Simulation summary

Cu3SbS4 [Pmn21], Cu 2p core level, reference: copper, in space group 225 | DFT (r2SCAN) | binding energy from the Fermi level: 932.50 eV | binding energy shift: -0.20 eV | initial state part of the shift: -0.80 eV | screening part of the shift: 0.60 eV
D022 HfGa₃ [I4/mmm], Hf 4f core-level photoemission, reference: hafnium, in space group 194 | DFT (r2SCAN) | binding energy from the Fermi level: 14.23 eV | binding energy shift: 0.03 eV | initial state part of the shift: -0.07 eV | screening part of the shift: 0.09 eV